Simulation summary

Crystal; Space group; Case; Method; Remark; Surface energy γ [J/m2]
Hf3TiIn; Cmcm; (010) surface, 11.3 Å film; HSE06; doubtful: it includes the strain energy of another functional's geometry; 1.46